{"compound": "NH2NH on EtCp-precovered Ru(0001) (1.3 EtCp/nm²)", "system": "slab area 1.59 × 10⁻¹⁴ cm² per cell", "method": "RPBE//rev-vdW-DF2", "remark": "the same calculation in rev-vdW-DF2 missed its lab check on clean surfaces; the clean surface's cell may differ in width", "ΔE_ads relative to the clean surface (positive = weaker adsorption) [eV]": 0.22}
{"compound": "NH2 on Mo(110) with 1.1 preadsorbed C6H6 per nm²", "system": "slab area 1.75 × 10⁻¹⁴ cm² per cell", "method": "rev-vdW-DF2", "remark": "this method missed its lab check on clean surfaces; the clean surface's cell may differ in width", "ΔE_ads relative to the clean surface (positive = weaker adsorption) [eV]": 0.07}